{"compound": "monoclinic HfO2", "space_group": "P21/c", "system": "Ca on Hf's site next to S on O's site, charge +1, spin 1/2, on the O site with 3 Hf at a mean 2.08 Å, about C1 symmetry, nucleus: Hf with 6 O at 2.02 to 2.20 Å and 1 S at 2.50 Å, 2.5 Å from the atom with the most spin", "method": "HSE", "remark": "this charge is never the stable one; the isotropic part lacks core polarization", "isotropic component of the ¹⁷⁷Hf hyperfine tensor [MHz]": -10.4, "¹⁷⁷Hf anisotropic hyperfine parameter b (A∥ = a + 2b) [MHz]": 0.72}